gas-phase reaction La(OtBu)3 + NH3 → La(NH2)(OtBu)2 + tBuOH by transition-state theory on ωB97M-V//PBE0-D3(BJ) (remark: not checked against measurements; the saddle lies below the separated products; the reactants first form a complex; the barrier from the reactants' complex may be much higher) => lg(k′/s⁻¹) at 200 °C and 100 Pa coreactant partial pressure, pseudo-first-order -0.7, lg(k′/s⁻¹) at 300 °C and 100 Pa coreactant partial pressure, pseudo-first-order 1.1, lg(k′/s⁻¹) at 400 °C and 100 Pa coreactant partial pressure, pseudo-first-order 2.4
gas-phase reaction RuF3 + NH3 → RuF2(NH2) + HF by transition-state theory on CCSD(T)//PBE0-D3(BJ) (remark: not checked against measurements; the saddle lies below the separated products; a ground state's spin is unsure; the program warned about an electronic state; the reactants first form a complex; the products need a change of spin; the barrier from the reactants' complex may be much higher) => lg(k′/s⁻¹) at 300 °C and 100 Pa coreactant partial pressure, pseudo-first-order 6.7, lg(k′/s⁻¹) at 400 °C and 100 Pa coreactant partial pressure, pseudo-first-order 6.1
gas-phase reaction NiCl2 + NH3 → NiCl(NH2) + HCl by transition-state theory on CCSD(T)//PBE0-D3(BJ) (remark: not checked against measurements; the saddle lies below the separated products; the program warned about an electronic state; a large T1 diagnostic; the barrier from the reactants' complex may be much higher) => lg(k′/s⁻¹) at 200 °C and 100 Pa coreactant partial pressure, pseudo-first-order -3.3, lg(k′/s⁻¹) at 300 °C and 100 Pa coreactant partial pressure, pseudo-first-order -1.9, lg(k′/s⁻¹) at 400 °C and 100 Pa coreactant partial pressure, pseudo-first-order -0.9